compound, system, theory, remark, "effective coordination number in cation layer 1 (counted from the surface, mean of both faces)", "effective coordination number in cation layer 2 (counted from the surface, mean of both faces)", "effective coordination number in cation layer 3 (counted from the surface, mean of both faces)"
"unsupported monoclinic θ-Al2O3(100) film (C2/m, 6 cation layers)", "planes indexed in a 11.8 × 2.9 × 5.6 Å lattice, (2×1) surface mesh, loading of 3 HF/33 Å² on each face", r2SCAN+rVV10, not checked against measurements, 4.6, 4.9, 4.9